Calculated properties

Task: estimate the PBEsol ΔSCF on HSE06 geometries result for a Hf atom (bonded to 4 O at 1.95 to 2.24 Å and 1 Hf at 3.16 Å; 1.7 Å from the defect's centre; 1.0 Å into the monoclinic HfO2 from the interface) at an O vacancy (charge -1; spin moment 1 μB; 0.8 Å into the monoclinic HfO2 from the interface) in a stack of interface model of monoclinic HfO2(001) on a-SiO2 (remark: atoms' shifts narrowly missed their lab check; one small model of the interface; the mean of any spin-split line; includes a move of the unpaired electrons, which photoemission may not show; the frozen core made Hf's shifts 21% too large in test molecules).
Answer: EB(Hf 4f) − mean EB(Hf 4f, interior of defect-free monoclinic HfO2) -1.33 eV